Calculated properties

[r2SCAN meta-GGA] monoclinic Li2Nb4O11 in C2/c, No. 15: nearest neighbours (Nb–O) = 1.91 Å, nearest neighbours (Li–O) = 1.97 Å
[r2SCAN+rVV10] AgSnSb in F-43m: nearest neighbours (Ag–Sb) = 2.93 Å, nearest neighbours (Ag–Sn) = 2.93 Å
[r2SCAN+U] rhombohedral Cu2Ti3Sb(PO4)6 in R3, No. 146: nearest neighbours (P–O) = 1.50 Å, nearest neighbours (Ti–O) = 1.90 Å, nearest neighbours (Sb–O) = 1.95 Å, nearest neighbours (Cu–O) = 2.25 Å
[r2SCAN meta-GGA] cubic K4NpTa3O12 in Im-3m, No. 229: nearest neighbours (Ta–O) = 1.95 Å, nearest neighbours (Np–O) = 2.11 Å, nearest neighbours (K–O) = 2.87 Å
[r2SCAN+rVV10] C24H12Cl4FeO10S8 in C2/m: nearest neighbours (Fe–O) = 2.03 Å
[r2SCAN meta-GGA] tetragonal VRh6Sb in P4/mmm, No. 123: nearest neighbours (Rh–Rh) = 2.64 Å, nearest neighbours (V–Rh) = 2.64 Å, nearest neighbours (Rh–Sb) = 2.72 Å
[r2SCAN meta-GGA] tetragonal Sr8Rh3TiO16 in I-42m, No. 121: nearest neighbours (Ti–O) = 1.92 Å, nearest neighbours (Rh–O) = 1.96 Å, nearest neighbours (Sr–O) = 2.46 Å
[r2SCAN meta-GGA] FeRh14Zn in Amm2: nearest neighbours (Fe–Rh) = 2.65 Å, nearest neighbours (Rh–Rh) = 2.65 Å, nearest neighbours (Rh–Zn) = 2.66 Å
[r2SCAN+U] Cs2NpF6 in P-3m1: nearest neighbours (Np–F) = 2.17 Å, nearest neighbours (Cs–F) = 3.05 Å
[r2SCAN meta-GGA] orthorhombic Ti6CrGa5 in Immm, No. 71: nearest neighbours (Ti–Ga) = 2.74 Å, nearest neighbours (Ti–Cr) = 2.77 Å, nearest neighbours (Ga–Ga) = 2.80 Å
[r2SCAN meta-GGA] monoclinic Sr2Pd6GaGe in C2/m, No. 12: nearest neighbours (Pd–Ge) = 2.46 Å, nearest neighbours (Pd–Ga) = 2.51 Å, nearest neighbours (Sr–Pd) = 3.15 Å
[r2SCAN meta-GGA] C15 Au2Pb: nearest neighbours (Au–Au) = 2.84 Å, nearest neighbours (Au–Pb) = 3.33 Å